Computed values

Formula & Symmetry & Theory & Result \\
\hline
indium monosulfide (InS) & Pnnm, #58 & r2SCAN meta-GGA & thermal pressure coefficient at room temperature (r2SCAN) 0.40 MPa/K; lowest axial thermal expansivity at room temperature from DFT with the r2SCAN functional -2.9 ppm/K \\
BNNb2 & Cmcm, #63 & r2SCAN meta-GGA & thermal pressure coefficient at room temperature (r2SCAN) 5.21 MPa/K \\
Bi2MgNa4 & R3m, #160 & r2SCAN+rVV10 & thermal pressure coefficient at room temperature (r2SCAN) 2.48 MPa/K; adiabatic temperature rise per unit pressure at room temperature from dispersion-corrected r2SCAN 21.1 K/GPa \\
rock-salt ZrC & Fm-3m & r2SCAN meta-GGA & thermal pressure coefficient at room temperature (r2SCAN) 3.96 MPa/K \\
HScTe & P-6m2, #187 & r2SCAN meta-GGA & thermal pressure coefficient at room temperature (r2SCAN) 3.37 MPa/K \\
half-Heusler TaFeSb & F-43m & r2SCAN meta-GGA & thermal pressure coefficient at room temperature (r2SCAN) 3.57 MPa/K; absolute value of the mean linear CTE at room temperature from r2SCAN 6.3 ppm/K \\
ZrTe & P-6m2 & r2SCAN+D4 & thermal pressure coefficient at room temperature (r2SCAN) 2.51 MPa/K \\
chalcopyrite lithium indium sulfide & I-42d, #122 & r2SCAN meta-GGA & thermal pressure coefficient at room temperature (r2SCAN) 1.19 MPa/K; lowest axial thermal expansivity at room temperature from DFT with the r2SCAN functional 2.3 ppm/K \\
TlSe-type InKS2 & - & r2SCAN meta-GGA & thermal pressure coefficient at room temperature (r2SCAN) 1.87 MPa/K; lowest axial thermal expansivity at room temperature from DFT with the r2SCAN functional 10.5 ppm/K \\
strontium disulfide (SrS2) & P4/mbm, #127 & r2SCAN meta-GGA & thermal pressure coefficient at room temperature (r2SCAN) 2.30 MPa/K; r2SCAN adiabatic barocaloric coefficient dT/dp at room temperature 8.6 K/GPa \\
NpS2 & Fm-3m, #225 & r2SCAN meta-GGA & thermal pressure coefficient at room temperature (r2SCAN) 2.91 MPa/K \\